r2SCAN+rVV10 run on C11H9NO4 in No. 2 finished: C 2p PDOS per atom integrated over occupied states = 2.6, occupied C 2p band centre relative to the VBM = -5.55 eV, H 1s PDOS per atom integrated over occupied states = 0.6, occupied H 1s band centre relative to the VBM = -6.89 eV, O 2p PDOS per atom integrated over occupied states = 4.6, occupied O 2p band centre relative to the VBM = -5.28 eV
r2SCAN run on La6CoRh2Au in No. 146 finished: Rh 4d PDOS per atom integrated over occupied states = 8.3, mean energy of the filled rhodium 4d states measured from the Fermi level = -2.65 eV, Au 5d PDOS per atom integrated over occupied states = 9.5, mean energy of the filled gold 5d states measured from the Fermi level = -5.33 eV
r2SCAN run on Gd2Ni3Si5 in No. 72 finished: Gd 5d PDOS per atom integrated over occupied states = 2.5, mean energy of the filled gadolinium 5d states measured from the Fermi level = -3.33 eV, Gd 4f PDOS per atom integrated over occupied states = 7.1, mean energy of the filled gadolinium 4f states measured from the Fermi level = -5.09 eV, Ni 3d PDOS per atom integrated over occupied states = 8.9, mean energy of the filled nickel 3d states measured from the Fermi level = -2.76 eV
r2SCAN+rVV10 run on Ag2SbTe3 in Immm finished: Ag 4d PDOS per atom integrated over occupied states = 9.8, mean energy of the filled silver 4d states measured from the Fermi level = -4.31 eV, Sb 5s PDOS per atom integrated over occupied states = 1.8, mean energy of the filled antimony 5s states measured from the Fermi level = -9.23 eV, Sb 5p PDOS per atom integrated over occupied states = 2.8, Te 5s PDOS per atom integrated over occupied states = 1.9
r2SCAN run on Ca2RhPt4Ge3 in P-4m2 finished: Rh 4d PDOS per atom integrated over occupied states = 8.5, mean energy of the filled rhodium 4d states measured from the Fermi level = -2.18 eV, Pt 5d PDOS per atom integrated over occupied states = 9.1, mean energy of the filled platinum 5d states measured from the Fermi level = -3.99 eV, Ge 4s PDOS per atom integrated over occupied states = 1.5, mean energy of the filled germanium 4s states measured from the Fermi level = -9.39 eV
r2SCAN run on TaNiCuAl in No. 216 finished: Ta 5d PDOS per atom integrated over occupied states = 4.2, mean energy of the filled tantalum 5d states measured from the Fermi level = -3.40 eV, Ni 3d PDOS per atom integrated over occupied states = 8.8, mean energy of the filled nickel 3d states measured from the Fermi level = -2.74 eV, Cu 3d PDOS per atom integrated over occupied states = 9.6, mean energy of the filled copper 3d states measured from the Fermi level = -4.34 eV
r2SCAN run on Tl2U3HfO12 in No. 166 finished: U 5f PDOS per atom integrated over occupied states = 2.4, occupied U 5f band centre relative to the VBM = -1.88 eV, Hf 5d PDOS per atom integrated over occupied states = 1.6, occupied Hf 5d band centre relative to the VBM = -3.13 eV, O 2p PDOS per atom integrated over occupied states = 4.6, occupied O 2p band centre relative to the VBM = -2.03 eV
r2SCAN run on BaPdAu11 in No. 12 finished: Ba 5p PDOS per atom integrated over occupied states = 6.0, mean energy of the filled barium 5p states measured from the Fermi level = -13.35 eV, Pd 4d PDOS per atom integrated over occupied states = 9.5, mean energy of the filled palladium 4d states measured from the Fermi level = -2.46 eV, Au 5d PDOS per atom integrated over occupied states = 9.8, mean energy of the filled gold 5d states measured from the Fermi level = -4.12 eV